Calculated properties

| formula | system | method | mean Ge-Br bond length [Å] | shortest intermolecular Br-Ge contact [Å] | shortest intermolecular Br-Br contact [Å] |
|---|---|---|---|---|---|
| solid GeBr4 | molecular crystal, space group P21/c, 4 formula units per primitive cell | rev-vdW-DF2 | 2.308 | 4.22 | 3.85 |